Simulation summary

compound	symmetry	case	functional	remark	result
KNaCu2TeSe	C2/m	-	hybrid DFT (HSE06)	-	formation enthalpy -0.75 eV atom⁻¹
Ga<sub>3</sub>ZnZr<sub>3</sub>Ge<sub>2</sub>	P-62m	-	DFT (PBEsol)	-	frequency of the lowest Γ-point optical mode (negative values denote imaginary frequencies) 82.42 cm-1
AlB<sub>2</sub>P<sub>2</sub>As	I-4m2	-1% biaxial strain in the (001) plane	r²SCAN-L	-	computed band-gap energy 0.82 eV
CuIr<sub>2</sub>Ba	R3m	-3.6% biaxial strain in the (0001) plane, other dimensions held	PET-OMat-S (machine-learned potential)	-	energy relative to the unstrained structure 66.58 meV/atom; ⟨σ<sub>∥</sub>⟩ (tension positive) -13.53 GPa
NiPt<sub>2</sub>CoSi<sub>2</sub>	R3m	-	DFT (PBEsol)	-	density of electronic states g(E) within roughly 0.2 eV on either side of the Fermi level 0.329 states/eV per atom; Voigt–Reuss–Hill shear modulus 71.43 GPa; polycrystalline Young's modulus (Hill) 192.4 GPa; C<sub>11</sub> 340.3 GPa; C<sub>12</sub> 175.4 GPa; C<sub>13</sub> 175.9 GPa
K2BaSrSb2	P-4m2	-	DFT (PBEsol)	-	average electron effective mass 0.21 mₑ
PtTa	R-3m	-	RPA@r²SCAN	-	formation enthalpy -0.38 eV atom⁻¹
Co<sub>2</sub>CaGe<sub>2</sub>	I4/mmm	-	SevenNet-l3i5 (machine-learned potential)	-	average volume per atom 16.3 Å³ per atom
ScAg<sub>4</sub>	I4/m	-	hybrid DFT (HSE06)	-	computed band-gap energy 0.00 eV
WV<sub>2</sub>	C2/m	-	DFT (PBEsol)	-	frequency of the lowest Γ-point optical mode (negative values denote imaginary frequencies) 147.8 cm-1
Ba<sub>2</sub>N<sub>2</sub>Br	C2/c	-	DFT (PBEsol)	-	computed band-gap energy 0.00 eV
Hg<sub>3</sub>K<sub>3</sub>Rb<sub>3</sub>Te<sub>2</sub>Se	Imm2	at 4 GPa	hybrid DFT (HSE06)	-	computed band-gap energy 2.56 eV
GaInAsP	Cc	-	DFT-LDA	-	enthalpy of mixing ΔH<sub>mix</sub> from the I-42d end members InGaP<sub>2</sub> and InGaAs<sub>2</sub> 2.572 meV/atom
Ba2BiSbO2Te3	Cm	-	MACE-MPA-0 (machine-learned potential)	-	polycrystalline transverse sound velocity 1.733 km s⁻¹; Debye characteristic temperature from elastic data 182.4 K
Au<sub>2</sub>Mo<sub>3</sub>V<sub>3</sub>	R32	-	DFT-LDA	doubtful	density of electronic states g(E) within roughly 0.2 eV on either side of the Fermi level 1.299 states/eV per atom
CaBa<sub>3</sub>	P4/mmm	-	hybrid DFT (HSE06)	-	computed band-gap energy 0.00 eV
Cu2InGa	P4/mmm	-	optPBE-vdW	-	density of electronic states g(E) within roughly 0.2 eV on either side of the Fermi level 0.362 states/eV per atom
AgZrBa	P4/nmm	-	DFT (PBEsol)	-	frequency of the lowest Γ-point optical mode (negative values denote imaginary frequencies) 57.61 cm-1
Mg2AlBiO6	R3	-	MS-PBEl	-	formation enthalpy -2.09 eV atom⁻¹
AlGa<sub>3</sub>PN<sub>3</sub>	Pm	+1.6% uniaxial strain along [100], other dimensions held	r²SCAN+D3(BJ)	doubtful: the gap is so narrow that the bands may be crossed or inverted	computed band-gap energy 0.14 eV
Al<sub>6</sub>ScInN<sub>8</sub>	P3m1	-	GW (G₀W₀@r²SCAN)	-	computed band-gap energy 2.85 eV
Ba<sub>2</sub>KSbO<sub>5</sub>	Immm	-	r²SCAN+rVV10	-	formation enthalpy -2.38 eV atom⁻¹
AlNiSc	P-62m	-	DFT (PBEsol)	-	electron-phonon resistivity at 300 K 34.7 μΩ cm
InBPAs	Pmm2	-	DFT (PBEsol)	-	average volume per atom 18.7 Å³ per atom